Simulation summary

Crystal & Symmetry & Theory & Calculated bandgap energy [eV] \\
\hline
tetragonal HgK$_{2}$GeSe$_{4}$ & No. 121 & r²SCAN+rVV10 & 1.77 \\
In12GeSi12Se35 & Cm & r²SCAN+rVV10 & 0.61 \\
orthorhombic Mg$_{2}$BiLi$_{3}$O$_{6}$ & No. 70 & DD-r²SCANH with spin-orbit coupling & 5.17 \\
rhombohedral ordered Mg$_{0.5}$Hg$_{0.5}$O & No. 166 & HSE & 3.21 \\
hexagonal Al$_{7}$In$_{8}$AgO$_{24}$ & No. 187 & r²SCANh & 1.67 \\
HfBaSi3O9 & P321 & HSE & 6.38 \\
triclinic Li$_{2}$SbAsO$_{4}$F$_{4}$ & No. 2 & G0W0 with spin-orbit coupling & 5.55 \\
MnBrCl & Pmmn & HSE & 4.96 \\
rhombohedral InLaTe$_{2}$ & No. 166 & HSE & 0.58 \\
orthorhombic Cr$_{3}$Mg$_{2}$N$_{5}$ & No. 36 & HSE & 0.00 \\
orthorhombic ordered Sn$_{0.5}$Ge$_{0.5}$O$_{2}$ & No. 65 & HSE & 3.06 \\
monoclinic Hg$_{23}$Mg$_{7}$CuBS$_{32}$ & No. 8 & HSEsol & 0.97 \\
orthorhombic Ti$_{9}$PtO$_{20}$ & No. 65 & HSE & 2.51 \\
tetragonal Al$_{15}$CdNi$_{29}$Hf$_{15}$ & No. 82 & r²SCAN & 0.00 \\
orthorhombic Mg$_{2}$PbO$_{4}$ & No. 62 & HSE & 2.18 \\
tetragonal Si$_{2}$O$_{3}$Cl$_{2}$ & No. 122 & r²SCAN+rVV10 & 6.53 \\